First-principles data

r2SCAN with spin–orbit coupling predicts that Li₂HfTiIr₂Ge₂ [P-4m2] has a hole-band spin splitting of 10 meV, a valence-band spin-splitting coefficient α of 0.16 eV Å and a SOC-induced conduction-band spin splitting of 0.00 meV.